crystal	space group	case	theory	result
Ag6SrSi2	P4/mmm	on the lattice of CaAg6Si2	SCAN	calculated bandgap energy 0.00 eV
RbKSrCr2O8	R3m	-	PBEsol	conduction-band effective mass 2.70 m₀